Calculated properties

| Crystal | Symmetry | Theory | Remark | Formation energy [eV per atom] |
|---|---|---|---|---|
| PtNi3Ge2Si2 | #6 | SevenNet-0 (machine-learned potential) | - | -0.46 |
| TiMo4Te6Se4 | #156 | r2SCAN+rVV10 | doubtful: it includes the strain energy of another functional's geometry | -0.37 |